Computed values

According to HSE06, Au at a substitutional site in C [Fd-3m] (charge +2, spin 1/2, about C3v symmetry, nucleus: C with 4 C at 1.53 to 1.57 Å, 2.56 Å from the atom with the most spin, mean of 6 alike) has an A(¹³C) principal value (smallest in magnitude) of 3.69 MHz, an intermediate-magnitude principal value of the ¹³C hyperfine tensor of 4.17 MHz, a ¹³C hyperfine principal value Azz (largest in magnitude) of 7.69 MHz and a core-polarization correction to the ¹³C Fermi-contact hyperfine coupling of -1.13 MHz.